Computed values

initially clean buckled-dimer Si(100)-p(2×2) with 13.5 F atoms added per nm², one impact of a neutral 15 eV Ar atom, normal impact, in-plane distance from the aim point 0.72 Å for F (height 1.0 Å) and 1.81 Å for Si (depth 0.2 Å), sample at 0 K, depths referenced to the topmost host atom, negative outward
functional: r2SCAN molecular dynamics
remark: one trajectory, not a mean
E_kin of the projectile at 80.7 fs: 0.77 eV
E_kin of the projectile at 113.7 fs: 0.71 eV
E_kin of the projectile at 146.6 fs: 0.83 eV
E_kin of the projectile at 206.5 fs: 0.96 eV
E_kin of the projectile at 236.5 fs: 0.97 eV

rearranged amorphous Si3N4 with F and NH, one impact of a neutral 5 eV H atom, normal incidence, b(H) = 1.77 Å and b(N) = 1.30 Å, with H 0.7 Å above the top and N at it, Ts = 0 K, depth counted from the highest atom of the host, positive below
functional: r2SCAN molecular dynamics
remark: one trajectory, not a mean; a learned potential made the glass
E_kin of the projectile at 0.3 fs: 5.02 eV
E_kin of the projectile at 2.3 fs: 5.01 eV
E_kin of the projectile at 4.4 fs: 4.94 eV
E_kin of the projectile at 6.4 fs: 4.54 eV
E_kin of the projectile at 8.7 fs: 3.55 eV
E_kin of the projectile at 11.4 fs: 1.83 eV

SiO2 α-quartz (0001) surface with 9.7 geminal SiOH per square nanometre after addition of 5.6 HF per square nanometre, one impact of a neutral 50 eV Ar atom, incidence along the normal, b = 0.63 Å to O at height 3.1 Å above the top and b = 0.63 Å to H at height 2.6 Å above the top, aimed 0.1 Å from the highest Si atom, slab at 0 K, depths referenced to the host's highest atom, positive below, negative above
functional: r2SCAN molecular dynamics
remark: the total energy wasn't well conserved; one trajectory, not a mean
E_kin of the projectile at 0.8 fs: 49.99 eV
E_kin of the projectile at 5 fs: 49.82 eV
E_kin of the projectile at 9.2 fs: 48.15 eV
E_kin of the projectile at 13.5 fs: 39.07 eV
E_kin of the projectile at 16.1 fs: 29.45 eV
E_kin of the projectile at 19.1 fs: 21.85 eV

hydroxylated monoclinic HfO2(-111), with 2.3 terminal OH and 2.3 bridging OH per nm², after adding 6.1 HF per nm², one impact of a neutral 25 eV Ar atom, incidence along the normal, b = 1.56 Å to H at height 0.9 Å above the top and b = 1.62 Å to H at height 0.8 Å above the top, aimed 0.1 Å from the highest Hf atom, slab at 0 K, depths referenced to the host's highest atom, positive below, negative above
functional: r2SCAN molecular dynamics
remark: the total energy wasn't well conserved; one trajectory, not a mean
E_kin of the projectile at 1.2 fs: 25.02 eV
E_kin of the projectile at 7.1 fs: 24.89 eV
E_kin of the projectile at 13 fs: 23.90 eV
E_kin of the projectile at 19 fs: 18.63 eV
E_kin of the projectile at 22.9 fs: 11.82 eV
E_kin of the projectile at 28.7 fs: 5.20 eV

TiN(111), with a full layer of NH in the places of the next N, one impact of a neutral 25 eV Ar atom, incident along the normal, on a line that passes 1.44 Å from H 1.0 Å above the top and 1.54 Å from H 1.0 Å above the top, slab at 0 K, depths below the host's highest atom, negative above it
functional: r2SCAN molecular dynamics
remark: one trajectory, not a mean
E_kin of the projectile at 1.2 fs: 25.03 eV
E_kin of the projectile at 7.1 fs: 24.99 eV
E_kin of the projectile at 13 fs: 24.36 eV
E_kin of the projectile at 19 fs: 21.74 eV
E_kin of the projectile at 26.6 fs: 14.65 eV
E_kin of the projectile at 36.8 fs: 3.32 eV